Simulation summary

fergusonite LaNbO₄ in C2/c, No. 15, F atom occupying an O lattice site (F_O), Wyckoff position 8f (0.15, 0.29, 0.66), at the chemical potential limit most favorable to the defect; r2SCAN with HSE06 band edges; formation energy for EF in the middle of the band gap -0.52 eV
CaMnTeO₆ in P312, No. 149; r2SCAN+U; rms vibrational amplitude of calcium in the c direction at 298 K 0.074 angstrom; root-mean-square displacement of calcium perpendicular to the c axis at 298 K 0.086 angstrom; rms vibrational amplitude of manganese in the c direction at 298 K 0.073 angstrom; root-mean-square displacement of manganese perpendicular to the c axis at 298 K 0.057 angstrom; rms vibrational amplitude of tellurium in the c direction at 298 K 0.069 angstrom; root-mean-square displacement of tellurium perpendicular to the c axis at 298 K 0.055 angstrom